## orthorhombic NiCoFe (010) surface in #44, thickness t = 5.3 Å
DFT (PBEsol) results
work function Φ: 4.76 eV

## orthorhombic Mo<sub>2</sub>W<sub>3</sub> (010) surface in #69, thickness t = 4.5 Å
DFT (PBE) results
work function Φ: 4.50 eV